First-principles data

r2SCAN+rVV10 predicts that KCuCl4 (P21/c) has an electron effective mass m* of 7.00 m_e. r2SCAN+rVV10 gives Rb2TlGaBr4 (P2/m) an electron effective mass m* of 0.49 m_e. r2SCAN+rVV10 gives Rb2GdScS4 (P-3m1) an electron effective mass m* of 0.87 m_e. r2SCAN+rVV10 gives Li2AgScBr6 (R3) an electron effective mass m* of 2.30 m_e. r2SCAN+U gives Mg30CrVO32 (P4/mmm) an electron effective mass m* of 23.00 m_e. DFT (r2SCAN) gives Cs3YAc2O6 (C2/m) an electron effective mass m* of 0.55 m_e. DFT (r2SCAN) predicts that Cs2TiGe3O9 (P63/m) has an electron effective mass m* of 1.90 m_e. r2SCAN+rVV10 predicts that C24H20BCs (I-42m) has an electron effective mass m* of 3.60 m_e. r2SCAN+U gives FeTi3V2(PO4)6 (R3) an electron effective mass m* of 20.00 m_e. DFT (r2SCAN) predicts that Ag3NSeO3 (R3c) has an electron effective mass m* of 0.47 m_e. r2SCAN+U gives Cs2RbUCl6 (Pmmn) an electron effective mass m* of 0.53 m_e. DFT (r2SCAN) predicts that CeRuS3 (Pnma) has an electron effective mass m* of 27.00 m_e. r2SCAN+U gives Cs2VO(P2O7) (Pnma) an electron effective mass m* of 19.00 m_e. r2SCAN+rVV10 predicts that Ba2ScInSe5 (Cmc21) has an electron effective mass m* of 0.41 m_e. r2SCAN+U+rVV10 predicts that Sr2MnCl6 (P21/c) has an electron effective mass m* of 4.50 m_e. r2SCAN+rVV10 gives C6H13Cl3CoN2 (P21) an electron effective mass m* of 44.00 m_e.